Computed values

According to r2SCAN shifted to the HSE06 gap, orthorhombic Ca3SiP4 [Pnma, no. 62] has an index of refraction along a at a wavelength of 589 nm of 4.03, an index of refraction for b-polarized light (589 nm) of 4.77 and a refractive index n in the crystallographic c direction at λ = 589 nm of 3.73.
At the r²SCAN level, hexagonal Sc3PtIn3Ge2 [P-62m, no. 189] shows a λ_dip (reflectance) of 510 nm and a reflectivity at the bottom of the spectral dip of 47 %.
At the r²SCAN level, monoclinic KBeAcF6 [P21/m, no. 11] shows an effective electron mass at 14° to the ab-plane normal of 0.52 m₀, an effective mass of electrons at an angle of 14° to the crystallographic a axis of 0.57 m₀ and a b-axis electron effective mass of 0.58 m₀.
At the r²SCAN level, monoclinic Ag8In2Sn [C2/m, no. 12] shows an occupation n_5s per Sn atom of 1.7, a normalized first moment of the occupied Sn 5s projected density of states about EF of -7.51 eV, an occupation n_5p per Sn atom of 3.2 and a normalized first moment of the occupied Sn 5p projected density of states about EF of -3.35 eV.
According to r2SCAN+rVV10, triclinic C15H11NO2 [P-1, no. 2] has an occupation n_2p per N atom of 3.4 and a VBM-referenced center of mass of the occupied N 2p partial DOS of -5.32 eV.
According to r²SCAN, hexagonal Ca2PtIn3 [P63/mmc, no. 194] has an ε2^inter(0.5 eV) of 18, an ε2^inter(0.75 eV) of 28, an ε2^inter(1 eV) of 32, an ε2^inter(1.25 eV) of 34, an ε2^inter(1.5 eV) of 33 and an ε2^inter(2 eV) of 19.
At the r2SCAN+rVV10 level, Zn2AsAt [I-42d] shows an average Bader charge of Zn of 0.58 e, an average Bader charge of As of -0.76 e and an average Bader charge of At of -0.40 e.
At the r2SCAN+rVV10 level, monoclinic GaI2 [C2/m, no. 12] shows an electron effective mass m* of 0.38 m₀.
According to r²SCAN, monoclinic AlTi2Te4 [C2/m, no. 12] has a local magnetic moment on Ti of 1.15 μB.
According to r2SCAN+rVV10 shifted to the HSE06 gap, orthorhombic MgMoTeO6 [P21212, no. 18] has a refractive index in the long-wavelength limit of 2.12, an optical permittivity ε_opt of 4.49, a refractive index at 589 nm of 2.19, a birefringence in the long-wavelength limit of 0.214, a birefringence at 589 nm of 0.249 and an Abbe coefficient of 22.
At the r²SCAN level, YIrH3 [Cmcm] shows a N(EF) of 0.079 per eV per atom.
According to r²SCAN, orthorhombic Ni2ZrIn [Pmma, no. 51] has a Zr-site Vzz of 4.09 ×10²¹ V/m², a Zr quadrupolar asymmetry parameter ηQ of 0.30, a magnitude of the Zr quadrupole coupling constant of 17.4 MHz, a max. NQR freq. (Zr) of 5.13 MHz, an In-site Vzz of 6.25 ×10²¹ V/m² and an In quadrupolar asymmetry parameter ηQ of 0.22.